Computed values

r2SCAN predicts that YAu5 (F-43m) has a ρ_calc of 15.28 g/cc, a formation energy with respect to competing phases of 47 meV per atom, an atomization energy per atom of 4.01 eV/atom and a DOS(EF) of 0.49 per eV per atom. PBE gives MgZr2Zn6 (P6/mmm) a ρ_calc of 6.38 g/cc, a formation energy with respect to competing phases of 17 meV per atom, an atomization energy per atom of 2.52 eV/atom and a DOS(EF) of 0.58 per eV per atom. PBE gives Ba2PdMoO6 (Fm-3m) a ρ_calc of 6.67 g/cc and an atomization energy per atom of 5.31 eV/atom. r²SCAN+rVV10 gives Ca2Sc2S5 (Cmcm) a ρ_calc of 2.86 g/cc and an atomization energy per atom of 5.45 eV/atom. r2SCAN predicts that KCuCrS3 (Cmcm) has a ρ_calc of 3.48 g/cc, a formation energy with respect to competing phases of 48 meV per atom, an atomization energy per atom of 3.75 eV/atom and a DOS(EF) of 0.55 per eV per atom. PBE gives Fe2Ga (I4/mcm) a ρ_calc of 7.66 g/cc, a formation energy with respect to competing phases of 253 meV per atom, an atomization energy per atom of 4.04 eV/atom and a DOS(EF) of 0.57 per eV per atom. r²SCAN+D4 gives Si(CN)F3 (R3m) a ρ_calc of 2.12 g/cc and a formation energy with respect to competing phases of 274 meV per atom. r2SCAN gives Hf3AlC2 MAX phase a ρ_calc of 10.65 g/cc, a formation energy with respect to competing phases of -12 meV per atom, an atomization energy per atom of 7.22 eV/atom and a DOS(EF) of 0.22 per eV per atom. Measurements on it find a density of 10.65 g/cm³ (theoretical density from lattice parameters). r2SCAN gives La3NiSi3 (Imm2) a ρ_calc of 5.64 g/cc and an atomization energy per atom of 5.12 eV/atom. r2SCAN predicts that CaCo3O5 (Cmcm) has a ρ_calc of 5.71 g/cc, a formation energy with respect to competing phases of 108 meV per atom and an atomization energy per atom of 5.05 eV/atom. r²SCAN+rVV10 gives Tl2CuMnFeTe4 (P4_222) a ρ_calc of 7.13 g/cc, a formation energy with respect to competing phases of 14 meV per atom and an atomization energy per atom of 3.31 eV/atom. r2SCAN gives Ti2CrC2N (P-3m1) a ρ_calc of 5.41 g/cc, a formation energy with respect to competing phases of 20 meV per atom and an atomization energy per atom of 6.46 eV/atom. PBE gives Ag3NiTeF3 (P6322) a ρ_calc of 6.31 g/cc, a formation energy with respect to competing phases of 135 meV per atom and an atomization energy per atom of 3.14 eV/atom. r2SCAN predicts that Ca5Y2Ge2Si8 (Amm2) has a ρ_calc of 3.40 g/cc, a formation energy with respect to competing phases of 42 meV per atom, an atomization energy per atom of 4.33 eV/atom and a DOS(EF) of 0.38 per eV per atom. PBE gives LaRh3B2 (P6/mmm) a ρ_calc of 9.41 g/cc, a formation energy with respect to competing phases of 14 meV per atom, an atomization energy per atom of 6.32 eV/atom and a DOS(EF) of 0.52 per eV per atom. PBE gives LiVFeSi (F-43m) a ρ_calc of 5.30 g/cc, a formation energy with respect to competing phases of -9 meV per atom and an atomization energy per atom of 4.54 eV/atom.